First-principles data

- H-terminated Si(110) with one H per top-layer Si atom, reaction Si-H* + MoO2Cl2 → Si-MoO2Cl* + HCl (ligand exchange on a hydrogen-ended surface), 1.25 nm² surface cell: transition-state theory on rev-vdW-DF2//r2SCAN+rVV10 (remark: not checked against measurements) log10 of the rate in s⁻¹ per unoccupied site for gas-phase reactant at 1 Torr crossing the barrier at 100 °C -18.9, log10 of the rate in s⁻¹ per unoccupied site for gas-phase reactant at 1 Torr crossing the barrier at 200 °C -14.7, log10 of the rate in s⁻¹ per unoccupied site for gas-phase reactant at 1 Torr crossing the barrier at 300 °C -11.9, log10 of the rate in s⁻¹ per unoccupied site for gas-phase reactant at 1 Torr crossing the barrier at 400 °C -10.0, log10 of the rate constant in s⁻¹ from the adsorbed state at 100 °C -10.8, log10 of the rate constant in s⁻¹ from the adsorbed state at 200 °C -5.9